{"formula": "α-cristobalite SiO2(101) with 4.9 single silanols per nm²", "case": "N atom (in C9H24N3O3Zr; bonded to 2 C and Zr; one of 3 alike) of the adsorbed product of the step O-Zr(NEtMe)3* + O3 → O-Zr(NEtMe)2(NMeCHMe-OOOH)* (earlier: Zr(NEtMe)4 binds at O-H and loses NEtMe as HNEtMe), coverage 0.61 per nm²", "xc": "HSE06 ΔSCF on r2SCAN+rVV10 geometries", "remark": "its lab check passed, but had no case like this; the product may have lower forms", "N 1s core ionization energy (relative to the vacuum level of the surface with no adsorbate, calibrated using one experimental peak) [eV]": 402.84}
{"formula": "initially bare GaAs(110), after adsorbing 8.9 HCl per nm²", "case": "1.35 nm² cell", "xc": "r2SCAN+rVV10", "remark": "a rebuilt layer, which a real surface needn't reach; from a provisional projection", "H-As ICOHP (avg.), added H attached to 1 As [eV]": -6.24, "mean ICOBI per H–As bond, added H with 1 As neighbours": 0.94}
{"formula": "bixbyite In2O3", "sg": "Ia-3, #206", "case": "Zr-F pair (Zr_In–F_i), charge +1, spin 1/2, on the In site with 6 O at a mean 2.19 Å, about C1 symmetry, nucleus: O with 4 In at 2.13 to 2.23 Å, 2.62 Å from the atom with the most spin", "xc": "r2SCAN on HSE06 geometries", "remark": "a lower, rearranged state exists", "¹⁷O NQCC [MHz]": -0.73, "spin density integrated over the atom's Voronoi cell [electrons]": 0.101}
{"formula": "a single Bi adatom on Pd(111)", "xc": "transition-state theory on r2SCAN+rVV10 with PBEsol's prefactor", "remark": "this method missed its lab check on barriers; the slab's magnetism may be an artefact", "site-to-site jump frequency per path along the easiest direction at 25 °C [s⁻¹]": 1.5e+10, "site-to-site jump frequency per path along the easiest direction at 100 °C [s⁻¹]": 3.7e+10}
{"formula": "adsorbate-free Mo (110) facet", "case": "Co atom (in C11H10Co2O5; bonded to 4 C and Co, and to 2 Mo of the surface) of the adsorbed product of the step CCTBA → CO* + C11H10Co2O5* (CCTBA dissociates at its Co-C bond), at a coverage of 0.89/nm²", "xc": "r2SCAN on r2SCAN+rVV10 geometries", "remark": "the product may have lower forms", "ground-state Bader charge of Co [e]": 0.35, "Bader charge on Co in the core-hole state, including the charge of the hole [e]": 0.24, "Bader electrons gained by the adsorbate upon core-hole creation (overestimates the charge transfer)": 0.97}
{"formula": "MgAl2O4 spinel", "sg": "Fd-3m, #227", "case": "Bi substitutional on Mg", "xc": "r2SCAN", "QTAIM charge of the Bi atom with the defect in the +3 charge state [e]": 2.48, "QTAIM charge of the Bi atom with the defect in the +2 charge state [e]": 2.18, "QTAIM charge of the Bi atom with the defect in the +1 charge state [e]": 1.97, "QTAIM charge of the Bi atom with the defect in the 0 charge state [e]": 1.37, "QTAIM charge of the Bi atom with the defect in the -1 charge state [e]": 0.75}
{"formula": "Al2O3", "sg": "R-3c", "case": "cleavage through a sheet of Ca on Al sites in the (01-12) plane, corundum-type structure, 2.05 Ca per nm² or 1 per 2 primitive cells of the plane, neutral cell, cut between atomic planes 1.35 Å apart, with O outermost on both sides", "xc": "r2SCAN", "maximum local magnetic moment at a rigid opening of 2.2 Å [Bohr magnetons]": 0.32, "maximum local magnetic moment at large rigid separation [Bohr magnetons]": 0.31}
{"formula": "amorphous In-Ga-Zn oxide (In:Ga:Zn = 4:1:1)", "case": "In atom (bonded to 6 O at 2.06 to 2.43 Å), defect-free, quenched sample 5", "xc": "LAK on r2SCAN geometries", "remark": "such values missed their lab check, which had only other elements; a learned potential made the glass", "C_Q (e²qQ/h) of ¹¹⁵In [MHz]": 317}
{"formula": "tetragonal SrTiO3", "case": "Pd substitutional on Ti, spin state with total moment 1 μB for defect charge -1 and 2 μB for defect charge -2", "xc": "HSE06", "remark": "depends on the cell's size; may include a distortion of the host itself", "generalized coordinate change ΔQ, charge states -1/-2 [amu^½ Å]": 2.29, "largest atomic displacement between the -1 and -2 charge states [Å]": 0.17}
{"formula": "rutile SnO2", "sg": "P42/mnm, #136", "case": "Ta-Zn pair (Ta_Sn–Zn_Sn), lowest formation energy configuration for each q", "xc": "HSEsol", "remark": "not checked against measurements", "Ω_rel for q = +1 with EF at the valence-band maximum [Å³]": 0.5, "relaxation volume in charge state +1 with the Fermi level at the conduction band minimum [Å³]": 9.0}
{"formula": "amorphous Ga-Zn oxide (Ga:Zn = 1:5)", "case": "O atom (neighbours Zn at 1.94 Å (which has 4 O), Zn at 1.97 Å (4 O), Zn at 1.98 Å (4 O), Zn at 2.05 Å (3 O); 2.85 Å from the defect) at an O vacancy (charge 0; the missing O was bonded to 4 Zn; nearest metals Zn at 1.3 Å, Zn at 1.7 Å, Zn at 1.8 Å, Zn at 2.9 Å and Zn at 3.5 Å), 1 eV broadening, energy scale calibrated to ZnO's measured peak", "xc": "LAK with a full core hole on r2SCAN geometries", "remark": "not checked against measurements; a learned potential made the glass", "peak absorption cross section at the oxygen K edge (1st peak out of 2) [Mb]": 1.21, "maximum cross-section σ_max of O K-edge absorption peak 2 of 2 [Mb]": 0.53}
{"formula": "amorphous In-Zn oxide (In:Zn = 5:1)", "case": "Zn atom (bonded to 4 O; 3.46 Å from the defect) at interstitial H (charge -1; as H on metal; nearest metals In at 1.8 Å, In at 1.9 Å, Zn at 2.2 Å, Zn at 3.5 Å and In at 3.5 Å)", "xc": "HSE06 on r2SCAN geometries", "remark": "such values missed their lab check; a learned potential made the glass; usually not the lowest form at this charge", "⁶⁷Zn quadrupolar coupling constant C_Q [MHz]": -17.4}
{"formula": "ordered Hf0.5Zr0.5O2", "sg": "Pc, #7", "case": "Ta substitutional on Hf, spin state with total moment 0 μB for defect charge +1 and 1 μB for defect charge 0", "xc": "r2SCAN", "remark": "from an extrapolated curve; such values missed their lab check", "Franck–Condon energy EFC in final charge state 0, from the ground-state geometry of initial charge state +1 [eV]": 0.68, "Huang–Rhys factor in charge state 0, starting from the geometry of charge state +1": 13}
{"formula": "3C-SiC (F-43m) with Zn on 1.56% of the C sites (7.6×10²⁰ cm⁻³)", "case": "periodic array of neutral dopants, at the undoped r2SCAN lattice, no spin-orbit coupling", "xc": "LAK on r2SCAN geometries", "remark": "not checked against measurements; one dopant per cell can't show mixed charge states", "number of delocalized host-band carriers per dopant atom": 0.00}
{"formula": "Mg3CdTe4", "sg": "P-43m", "case": "Si on Te's site, an ordered alloy", "xc": "HSE06", "remark": "a further charge may be stable; a charge may not be stable", "most positive thermodynamically stable charge state [e]": 4}
{"formula": "baddeleyite-type HfO2", "case": "N-vacancy pair (N_O–Vac_O), O sites with 3 Hf ligands, mean bond length 2.08 Å, and 3 Hf ligands, mean bond length 2.08 Å, net spin moment 0 μB when the charge is +3 and 1 μB when it is +2, metastable geometry at charge +2", "xc": "DD-r2SCAN", "remark": "one charge is never the lowest (negative U); such barriers missed their lab check, and real ones can be far lower", "Marcus barrier height for electron trapping at the defect with charge +3 [eV]": 0.27}